{"compound": "AgCuInGaSe4", "space_group": "I-4, No. 82", "system": "+2% biaxial strain in the (100) plane", "method": "DFT-PBEsol", "average volume per atom [Å³ per atom]": 25}
{"compound": "Hf2CSb", "space_group": "P63/mmc, No. 194", "method": "DFT-PBEsol", "remark": "without LO-TO splitting", "ω_max(Γ) [1/cm]": 581}
{"compound": "C6H14O5", "space_group": "C2, No. 5", "system": "at 3 GPa", "method": "r2SCAN+rVV10", "me* [m0]": 2.73}
{"compound": "MgIrRuCoC", "space_group": "Pmmm, No. 47", "method": "DFT-HSE06", "average volume per atom [Å³ per atom]": 12}